Calculated properties

## Al4 Sn2 Sr3 in P-62m
r2SCAN results
imaginary part of the interband dielectric function at 0.5 eV: 32
imaginary part of the interband dielectric function at 0.75 eV: 28
imaginary part of the interband dielectric function at 1 eV: 43
imaginary part of the interband dielectric function at 1.25 eV: 37
imaginary part of the interband dielectric function at 1.5 eV: 24
imaginary part of the interband dielectric function at 2 eV: 28